At the r2SCAN level, the (21-31) twin boundary in hcp Ru with Zr solute (substituting for Ru 2.2 Å from the boundary plane, one solute atom per 0.93 nm²) (remark: this method missed its lab check) shows a segregation energy relative to a substitutional site in bulk Ru (negative = favorable segregation) of -0.81 eV.